According to r2SCAN meta-GGA, the (10-17) surface of Ti2Mo2Tc2Al (R-3m) has a work function of 4.6 eV.